Calculated properties

| compound | case | functional | remark | result |
|---|---|---|---|---|
| SiCl3N(C(CH3)(NCH3))(CH3) adsorbed on Si-terminated NiSi2(111) | - | rev-vdW-DF2 | a lower, chelated state may have been missed | minimum bond length from adsorbed-species nitrogen to surface silicon 1.96 Å; d_max(C-N) within the adsorbate 1.48 Å; C–C bond length in the adsorbate 1.50 Å; N–Si bond length in the adsorbate 1.77 Å; d_max(Si-Cl) within the adsorbate 2.05 Å |
| clean p(2×2) Si(100) with tilted (buckled) surface dimers and adsorbed NH₂ | coverage 0.85 per nm², intact | r2SCAN+rVV10 | - | min. d(N–Si), adsorbate N to surface Si 1.72 Å; largest adsorption-induced change in N-H bond length -0.017 Å |